r²SCAN with HSE06 band edges predicts that a F<sub>O</sub> center in strontium bismuth niobium oxide (Cmc2<sub>1</sub>, no. 36) (site 4a at 0 0.3 0.46) (remark: further charges may be stable) has a (+/0) charge transition level below the CBM of 0.20 eV.
r²SCAN with HSE06 band edges gives a Eu<sub>In</sub> center in WIn<sub>6</sub>O<sub>12</sub> (R-3, no. 148) a (0/−) charge transition level below the CBM of 0.11 eV.
r²SCAN with HSE06 band edges gives a Ti<sub>i</sub> center in rhombohedral barium metatitanate (remark: further charges may be stable) a (4+/3+) charge transition level below the CBM of 1.54 eV.
DD-RSH-CAM gives a Nb<sub>Ti</sub> center in RTP (RTP) (site 4a at 0.13 0.5 0.57) (remark: further charges may be stable) a (+/0) charge transition level below the CBM of 1.94 eV.
r²SCAN with HSE06 band edges predicts that a Lu<sub>i</sub> center in Lu<sub>3</sub>B<sub>5</sub>O<sub>12</sub> (Pmna, no. 53) has a (−/2−) charge transition level below the CBM of 0.06 eV.
r²SCAN with HSE06 band edges predicts that vanadium on the Sn site in LiNbO3-type magnesium metastannate has a (0/−) charge transition level below the CBM of 0.38 eV.